Calculated properties

## TiNb4In (Cmmm), (110) surface, ending in half a plane of In over Nb
DFT (r2SCAN) results
vacuum work function: 4.16 eV

## RbZn(HSeO3)2Cl (P2/c), interstitial O
hybrid DFT (HSE06) results
remark: further charges may be stable
(2+/+) double donor level above the valence band: 0.86 eV
(2+/+) double donor level below the conduction band: 5.04 eV
(+/0) donor level above the valence band: 1.09 eV
(+/0) donor level below the conduction band: 4.82 eV
(0/2-) transition level above the valence band: 2.83 eV
(0/2-) transition level below the conduction band: 3.08 eV

## monoclinic C₁₂H₈N₄S₄Zn (C2/c), (100) surface plane, terminated by S over CH
r²SCAN+rVV10 results
energy of filled surface states above the top of the valence band: 0.17 eV
mean in-plane tensile surface stress: 0.0 N/m

## CaZrₓRh₁₋ₓO₃ (x = 0.5) (Pnma), chemically disordered alloy
DFT (r2SCAN) results
formation energy per atom: -2.72 eV atom⁻¹

## NaCl, (210) surface plane, terminated by NaCl over NaCl, from the bulk band edges
DFT (r2SCAN) results
conduction band minimum below the vacuum level: 1.06 eV
experimental value: NaCl (rock salt, Fm-3m): electron affinity 0.5 eV (single crystal, from lowering of Na work function at Na colloids in NaCl, photoconductivity versus photoemission threshold)

## orthorhombic RuAsP (Pmn2₁), Ru vacancy defect
r²SCAN with HSE06 band edges results
remark: further charges may be stable
zero-phonon line (ZPL) for hole capture at q = -1: 0.75 eV
E_rel (h⁺ capture at q = -1): 0.11 eV
peak emission energy E_em for hole capture at charge -1 (if radiative): 0.65 eV
PL band width W(300 K) for hole capture by the -1 state: 0.18 eV

## Sn4Se3S (Pm), (102) surface, ending in Se over Se and 2 Sn, from the bulk band edges
r²SCAN+rVV10 results
ionization potential: 5.03 eV

## Ba2AsSe3Br (Pnma), Br vacancy, in the growth that favours it most
r²SCAN+rVV10 with HSE06 band edges results
remark: further charges may be stable
defect formation energy at the valence band maximum (q = +1): 0.21 eV
defect formation energy at the valence band maximum (q = -1): 3.99 eV

## orthorhombic K₂GeAs₂ (Ibam), substitutional Pm impurity at the K site, under the most favorable growth conditions for the defect
r²SCAN+rVV10 with HSE06 band edges results
defect formation energy at the valence band maximum (q = +2): 1.17 eV

## tetragonal Cu₂InAlSe₄ (I-42m), In antisite on the Cu site
hybrid DFT (HSE06) results
remark: further charges may be stable
(2+/+) double donor level above the valence band: 1.12 eV
(2+/+) double donor level below the conduction band: 0.06 eV
(+/0) donor level above the valence band: 1.16 eV
(+/0) donor level below the conduction band: 0.01 eV

## BaTi4(PO4)6 (R-3)
DFT (r2SCAN) results
P–O nearest-neighbor distance: 1.53 Å
Ti–O nearest-neighbor distance: 1.88 Å
Ba–O nearest-neighbor distance: 2.70 Å

## orthorhombic CaZrO3 (Pnma), (010) surface, ending in O over Zr, from the bulk band edges
hybrid DFT (HSE06) results
ionization potential: 6.98 eV